First-principles data

amorphous InGaZnO$_4$ generated with a cooling rate of 270 K/ps, O atom (bonded to 3 Ga; to 3 Ga and 1 Zn without the defect; 3.64 Å from the defect) at an O vacancy holding two H (charge 0; as two H on metals; the missing O was bonded to 2 Ga and 1 Zn; nearest metals Zn at 1.8 Å, Ga at 2.0 Å, Ga at 2.2 Å, In at 3.6 Å and Zn at 3.7 Å); LAK on r2SCAN geometries (remark: such values missed their lab check; a learned potential made the glass; includes a lasting rearrangement of the glass); quadrupole coupling C_Q of ¹⁷O: -4.67 MHz